Simulation summary

[r2SCAN+SOC] PbSi₃CGe₃ (space group Pmm2, no. 25): electronic density of states near the Fermi level (within about 0.2 eV) = 0.010 states/eV per atom